Calculated properties

According to r2SCAN+rVV10, polar orthorhombic (Pca21) HfO2 with N on 3.12% of the anion sites and F on 3.12% of the anion sites (stress-free, Hf32O60N2F2 cell, uniform polarization reversal with oxygen crossing the cation planes, through Pbcm) has a volume per cation site (at the transition state) of 32.58 Å³ and a calculated band gap (at the transition state) of 4.3 eV. At the HSE06 level, O vacancy close to the Ge(001)/HfO2 interface (2.4 Å into the amorphous HfO2 from interface 1, the upper (001) face of Ge against HfO2, total charge +1, reaction: H in the O vacancy → the vacancy + H on a nearby anion) (remark: one path at one site in one model; the vacancy has moved by the end; more than one step, with one saddle converged; not checked against measurements) shows a reverse barrier of 2.89 eV. According to LAK on r2SCAN geometries, an O atom (bonded to 1 In, 1 Ga and 1 Zn at 1.81 to 2.05 Å) in non-crystalline In–Ga–Zn oxide with [In]:[Ga]:[Zn] = 1:4:1 (quenched, defect-free, sample ID 7) (remark: such values missed their lab check; a learned potential made the glass) has a quadrupole coupling C_Q of ¹⁷O of 5.14 MHz. At the HISS + one-dimensional multiphonon theory with HSE06 coupling level, a Sn–S defect pair (Sn_Si–S_O) in α-quartz SiO2 (P3221, #154) (total spin moment of 0 μB in the 0 charge state and 1 μB in the -1 charge state) (remark: one vibration describes it poorly; near or past the s-wave limit, so it only shows fast capture; such values missed their lab check badly, and real capture can be far faster) shows a direct multiphonon capture cross-section at 300 K (electron capture at charge 0) of 1.8e-13 cm².